| Formula | Symmetry | System | Theory | Remark | Result |
|---|---|---|---|---|---|
| Ru (ruthenium) | P6_3/mmc | interstitial nitrogen atom paired with a substitutional phosphorus atom on the ruthenium site, 96-atom host supercell | PBEsol on rescaled r²SCAN geometries | not checked against measurements; the interaction reaches far, so further shells and periodic images may matter | binding energy (of the most stable configuration found, positive if they attract) 1.026 eV |
| Mo (molybdenum) | Im-3m | off-centre F_Mo – S_Mo pair, 108-atom host supercell | r2SCAN | this method missed its lab check on indium's pairs in Cu and Ag; may include binding to the vacancy beside F; the two sharing one site, which wasn't tried, may be lower | binding energy (of the most stable configuration found, positive if they attract) 1.281 eV |
| Cu (copper) | Fm-3m | substitutional Mn-Cl pair (both on Cu sites), 108-site supercell, pair separation 3.74 Å, lattice-site separation 3.57 Å, 4 common host neighbors | PBEsol on rescaled r²SCAN geometries | the same calculation in r2SCAN missed its lab check on indium's pairs in Cu and Ag | binding energy (positive if they attract) -0.043 eV |